Calculated properties

niobium monophosphide (NbP) (I4$_{1}$md, tetragonal), (110) slab, 7.0 Å thick film | DFT (PBEsol) | surface energy 2.51 J/m2
GeSiO$_{4}$ (C222$_{1}$, orthorhombic), (110) slab, 15.2 Å thick film | RPBE (remark: doubtful: it includes the strain energy of another functional's geometry) | surface energy 0.91 J/m2
tetragonal LaC2 (I4/mmm), (100) surface, 3.9 Å film | MACE-MPA-0 (machine-learned potential) | surface energy 1.09 J/m2
zinc-blende aluminium arsenide (F$\bar{4}$3m, cubic), (110) slab, 4.0 Å thick film | r2SCAN meta-GGA | surface energy 0.69 J/m2
CdHgZn$_{2}$S$_{4}$ (P3m1, trigonal), (11$\bar{2}$0) slab, 9.8 Å thick film | DFT (PBE) (remark: doubtful: it includes the strain energy of another functional's geometry) | surface energy 0.29 J/m2
yttrium dodecaboride (YB$_{12}$) (Fm$\bar{3}$m, cubic), (001) slab, 11.2 Å thick film | DFT (PBE) | surface energy 3.65 J/m2
In$_{4}$GaAs$_{5}$ (Imm2, orthorhombic), (010) slab, 10.8 Å thick film | PBEsol+D3 (remark: doubtful: it includes the strain energy of another functional's geometry) | surface energy 0.73 J/m2
PbGeCSi (R3m, rhombohedral), (11$\bar{2}$0) slab, 7.6 Å thick film | DFT (PBE) (remark: doubtful: it includes the strain energy of another functional's geometry) | surface energy 0.74 J/m2
rock-salt rubidium bromide (Fm$\bar{3}$m, cubic), (110) slab, 9.7 Å thick film | r2SCAN meta-GGA (remark: doubtful: it includes the strain energy of another functional's geometry) | surface energy 0.23 J/m2
La2FeO2S2 (C2/m), (010) surface, 3.9 Å film | DFT (PBEsol) | surface energy 0.85 J/m2
Cd$_{2}$ZnS$_{3}$ (I$\bar{4}$m2, tetragonal), (100) slab, 6.1 Å thick film | DFT (PBE) | surface energy 0.40 J/m2
MgNiO$_{2}$ (R$\bar{3}$m, rhombohedral), (11$\bar{2}$0) slab, 8.9 Å thick film | PET-OMat-S (machine-learned potential) | surface energy 2.07 J/m2
MnP-type platinum monogermanide, (001) slab, 9.3 Å thick film | DFT (PBEsol) (remark: doubtful: it includes the strain energy of another functional's geometry) | surface energy 1.39 J/m2
Na2TeO3 (Pma2), (100) surface, 10.6 Å film | DFT (PBE) | surface energy 0.33 J/m2
lithium indate (LiInO$_{2}$) (I4$_{1}$/amd, tetragonal), (110) slab, 6.1 Å thick film | TPSS (remark: doubtful: it includes the strain energy of another functional's geometry) | surface energy 1.39 J/m2
beta-silver(I) telluride, (001) slab, 15.5 Å thick film | DFT (PBE) | surface energy 0.31 J/m2